r2SCAN + T-matrix and Boltzmann transport gives interstitial C in wurtzite ZnO in P63mc (charge +1, 1 unpaired electron, no free-carrier scattering, 1e20 defects/cm³) (remark: this method missed its lab check on dopants that give free carriers; the defect's scattering is probably a little low; leaves out scattering by the defect's spin or reorientation; rough, as an atom is too loosely held to be harmonic) a lattice thermal conductivity at 300 K (perpendicular to c) of 30.0 W/(m K) and a lattice thermal conductivity at 300 K (along c) of 32.4 W/(m K).